DFT (r2SCAN) run on Pb at the coincidence interface of Mo(001) with TiN(001), one solute atom per 0.79 nm², matched at 8:9 surface cells, rotated by 45°, TiN strained by -0.7% and -0.7% (remark: not checked against measurements; an idealized interface, with no sites tried inside the TiN) finished: free-surface segregation energy from a substitutional site in bulk Mo (negative if bound) (solute on the Mo fracture surface) = -4.23 eV
DFT (r2SCAN) run on solute Ar at the Mo(110)/bcc-Ta(110) CSL heterointerface, interfacial solute density of one atom per 0.63 nm², 9:8 surface cells in coincidence at 19.5°, tantalum layer strained by 1.1% and 1.1% (remark: not checked against measurements; an idealized interface, with no sites tried inside the Ta; an atom of the conductor has entered the other material) finished: free-surface segregation energy from a substitutional site in bulk Mo (negative if bound) (solute on the Ta fracture surface) = -9.65 eV